* SnPbGe<sub>2</sub> [R3m], -0.5% uniaxial strain parallel to [0001]: MACE-MPA-0 (machine-learned potential) strain energy per atom 0.124 meV per atom, uniaxial normal stress (compression negative) -0.261 GPa
* In3GaSbAs3 [R3m], -0.5% biaxial strain in the (0001) plane: GGA-PBE strain energy per atom 0.519 meV per atom, avg. in-plane stress (+ = tension) -0.534 GPa
* sphalerite zinc telluride, +2.4% isotropic strain within the (001) plane: GGA-PBE strain energy per atom 5.915 meV per atom, avg. in-plane stress (+ = tension) 1.350 GPa
* cubic zinc(II) sulfide, under biaxial strain of +1% in the (111) plane, other dimensions fixed: PET-OMat-S (machine-learned potential) strain energy per atom 2.158 meV per atom, avg. in-plane stress (+ = tension) 1.648 GPa
* Ni3Au [R-3m], +2.25% shear strain between [1-100] and [11-20]: EAM (force field) strain energy per atom 0.896 meV per atom, τ 1.004 GPa
* Hg<sub>2</sub>Zn<sub>2</sub>S<sub>3</sub>Se [P3m1], +1.2% isotropic strain within the (11-20) plane: DFT-LDA strain energy per atom 1.761 meV per atom, avg. in-plane stress (+ = tension) 1.100 GPa
* KTlAl<sub>2</sub>F<sub>8</sub> [Cmmm], -1% isotropic strain within the (001) plane: GGA-PBEsol strain energy per atom 1.593 meV per atom, avg. in-plane stress (+ = tension) -1.364 GPa
* ordered Ge<sub>0.375</sub>Si<sub>0.625</sub> [P3m1], -1% isotropic strain within the (0001) plane: PET-MAD-S 1.6 (machine-learned potential) strain energy per atom 2.691 meV per atom, avg. in-plane stress (+ = tension) -2.067 GPa
* Al<sub>2</sub>Cu [P-3m1], +0.5% uniaxial strain parallel to [1-100]: PET-MAD-S 1.6 (machine-learned potential) strain energy per atom 0.134 meV per atom, uniaxial normal stress (compression negative) 0.595 GPa
* Cu<sub>3</sub>Ge (tricopper germanide) [P-6m2], -1.5% isotropic strain within the (0001) plane: PET-OMat-S (machine-learned potential) strain energy per atom 2.506 meV per atom, avg. in-plane stress (+ = tension) -2.000 GPa
* ordered W<sub>0.25</sub>Mo<sub>0.75</sub>Se<sub>2</sub> [Pmm2], sheared by +1.2% between the [100] and [010] axes: PET-MAD-S 1.6+D3(BJ) (machine-learned potential) strain energy per atom 0.068 meV per atom, τ 0.124 GPa
* ScVAlC [P-6m2], -2% uniaxial strain parallel to [11-20]: PET-OMat-S (machine-learned potential) strain energy per atom 3.268 meV per atom, uniaxial normal stress (compression negative) -3.623 GPa
* Ti3InN [Pm-3m], +2.25% uniaxial strain along [110]: vdW-DF-cx strain energy per atom 1.040 meV per atom, uniaxial normal stress (compression negative) 1.829 GPa
* PdCrO<sub>2</sub> [R-3m], sheared by +1.2% between the [0001] and [1-100] axes: MACE-MPA-0 (machine-learned potential) (remark: not the ground state) strain energy per atom 0.173 meV per atom, τ 0.387 GPa
* Ge<sub>2</sub>SiN<sub>4</sub> [Cc], under biaxial strain of -1.5% in the (001) plane, other dimensions fixed: PET-OMat-S (machine-learned potential) strain energy per atom 7.978 meV per atom, avg. in-plane stress (+ = tension) -8.005 GPa
* AlBN<sub>2</sub> [Cm], +1% isotropic strain within the (001) plane: GGA-PBE strain energy per atom 2.662 meV per atom, avg. in-plane stress (+ = tension) 4.945 GPa
* MnFePtNi9 [P4mm], +4.5% shear strain between [001] and [110]: SevenNet-0 (machine-learned potential) strain energy per atom 6.365 meV per atom, τ 3.979 GPa
* 2H-SnS2 [P-3m1], +2% biaxial strain in the (0001) plane: PBEsol+D3(BJ) strain energy per atom 6.770 meV per atom, avg. in-plane stress (+ = tension) 2.538 GPa
* LuAuGe [P6<sub>3</sub>mc], +1% strain along the [0001] axis, no transverse cell relaxation: MACE-MPA-0 (machine-learned potential) strain energy per atom 0.635 meV per atom, uniaxial normal stress (compression negative) 1.016 GPa
* h-boron nitride, -1% isotropic strain within the (0001) plane: rev-vdW-DF2 strain energy per atom 6.288 meV per atom, avg. in-plane stress (+ = tension) -11.29 GPa
* 14H-carborundum, +1% isotropic strain within the (0001) plane: PET-OMat-S (machine-learned potential) strain energy per atom 3.640 meV per atom, avg. in-plane stress (+ = tension) 5.441 GPa
* TiNbN<sub>2</sub> [P2/m], +0.8% isotropic strain within the (001) plane: PET-OMat-S (machine-learned potential) strain energy per atom 1.485 meV per atom, avg. in-plane stress (+ = tension) 2.871 GPa
* zinc-blende silver(I) chloride, +1% uniaxial strain parallel to [110]: GFN1-xTB (tight binding) strain energy per atom 0.144 meV per atom, uniaxial normal stress (compression negative) 0.168 GPa
* ordered Hf<sub>0.75</sub>Zr<sub>0.25</sub>O<sub>2</sub> [P-42m], under biaxial strain of +2% in the (001) plane, other dimensions fixed: GGA-PBEsol strain energy per atom 15.77 meV per atom, avg. in-plane stress (+ = tension) 11.62 GPa
* Cd<sub>2</sub>Hg<sub>2</sub>SeTe<sub>3</sub> [Cm], sheared by +3.38% between the [100] and [010] axes: GGA-PBE strain energy per atom 1.343 meV per atom, τ 0.369 GPa
* cubic K2SnBr6 [Fm-3m], -1.5% biaxial strain in the (110) plane, other dimensions held: RPBE strain energy per atom 1.572 meV per atom, avg. in-plane stress (+ = tension) -0.472 GPa
* NiSi3P4 [I-42m], +1.5% biaxial strain in the (110) plane: GGA-PBEsol strain energy per atom 5.421 meV per atom, avg. in-plane stress (+ = tension) 3.347 GPa
* AlH<sub>3</sub> (aluminium hydride) [R-3c], -0.8% isotropic strain within the (0001) plane: GGA-PBE strain energy per atom 0.163 meV per atom, avg. in-plane stress (+ = tension) -0.381 GPa
* V<sub>2</sub>W<sub>2</sub>CN<sub>3</sub> [Pmm2], -1% isotropic strain within the (001) plane: MACE-MPA-0 (machine-learned potential) strain energy per atom 4.127 meV per atom, avg. in-plane stress (+ = tension) -7.036 GPa
* SnGe<sub>2</sub>Se<sub>3</sub> [Cm], sheared by +1.5% between the [001] and [010] axes: GGA-PBE strain energy per atom 0.202 meV per atom, τ 0.167 GPa
* Bi<sub>3</sub>TeSe<sub>2</sub> [P-3m1], +3% isotropic strain within the (0001) plane: PET-OMat-S+D3(BJ) (machine-learned potential) strain energy per atom 7.605 meV per atom, avg. in-plane stress (+ = tension) 1.438 GPa
* Cs<sub>2</sub>Au<sub>2</sub>Br<sub>3</sub>Cl<sub>3</sub> [Fmm2], -3.6% isotropic strain within the (100) plane: PET-OMAD-S (machine-learned potential) (remark: doubtful: this method may have relaxed the cell to another structure than the given one) strain energy per atom -1.798 meV per atom, avg. in-plane stress (+ = tension) -1.265 GPa